First-principles data

aminated monoclinic HfO$_{2}$(001) with 3.8 × 10¹⁴ cm⁻² bridging NH$_{2}$ and 3.8 × 10¹⁴ cm⁻² bridging OH, surface Hf atom (bonded to 5 O and N, and to O of the adsorbate; 1.2 Å below the adsorbate-free surface's top heavy atom) beside intact adsorbed HCOOH, adsorbed at a surface density of 0.95 × 10¹⁴ per cm² by HSE06 ΔSCF on r2SCAN+rVV10 geometries (remark: its lab check passed, but had no case like this; the surface is metastable, as it has a lower form; its calibration, in a metal, may not carry over; at best metastable, as a reacted form is lower; less sure for a transition metal in a compound) → E$_{B}$(Hf 4f7/2) (adsorbate-free surface E$_{vac}$ = 0, calibrated to one experimental line) 20.69 eV